Calculated properties

rev-vdW-DF2 run on beta-gallium selenide in P6_3/mmc, #194, -2% uniaxial strain along [11-20] finished: ΔE vs. the undeformed cell = 2.851 meV atom⁻¹, longitudinal stress in uniaxial tension (+) or compression (−) = -1.778 GPa
HSE06 run on Ca2ScFe3O8 in Cm finished: formation energy per atom = -2.45 eV atom⁻¹
MACE-MPA-0 (machine-learned potential) run on MnFeGe in Pmmn finished: bulk modulus K = 133 GPa
BEEF-vdW run on Fe2Co2Ni3 intermetallic in Cmmm, #65 finished: DOS within ~0.2 eV of E_F = 0.668 states/eV per atom, spin polarization near E_F = -55.23 %, largest local magnetic moment (spin contribution) = 2.671 μ_B
MACE-MPA-0 (machine-learned potential) run on VRu7 intermetallic in Fm-3m, #225 finished: bulk modulus K = 299 GPa
r2SCAN+D3(BJ) run on C5FeO5 in C2/c, #15, at 1.5 GPa (remark: doubtful) finished: harmonic average of the effective mass of holes over crystal directions = 5.580 m0
r2SCAN+D3(BJ) run on HfZr2S3Se3 in Cm finished: harmonic average of the effective mass of holes over crystal directions = 0.350 m0
optB86b-vdW run on MgSc3Se (magnesium scandium selenide) in Cmcm, #63 (remark: doubtful: the average over energy may be far from the value at the Fermi level itself, and can even change the other way) finished: DOS within ~0.2 eV of E_F = 0.942 states/eV per atom